Compound, Case, Theory, Remark, Initial-state O 1s core-level shift (CLS) from the mean O binding energy in the defect-free film [eV], "ΔE_B(O 1s, initial state) with respect to the same site in the defect-free cell [eV]"
non-crystalline InGaZnO4 formed by cooling at 3 kelvin per picosecond, "O atom (bonded to 1 In and 2 Zn; 3.76 Å from the defect) at an O vacancy (charge +2; the missing O was bonded to 2 In, 1 Ga and 1 Zn; nearest metals Zn at 2.0 Å, In at 2.4 Å, Ga at 2.6 Å, In at 2.8 Å and Zn at 3.2 Å)", DFT-r2SCAN, "not checked against measurements; a learned potential made the glass; without the cell's charged background, about 0.2 eV higher per unit of positive charge; with the core hole its sign may differ", -0.92, -0.06